Computed values

Calculations on a (100) slab of Li₂Nd₂Si₃ (Cmcm) (outermost layer Li₂Nd₂Si₃, subsurface Li₂Nd₂Si₃) with r²SCAN yield an azimuthally averaged tensile surface stress of 0.1 N/m.
With DD-RSH-CAM, we obtain for the point defect Y_Th in SrThBr₆ (Pmma) (remark: further charges may be stable) an acceptor ionization energy (0/1-) of 0.98 eV and a (0/1-) CTL below the CBM of 3.86 eV.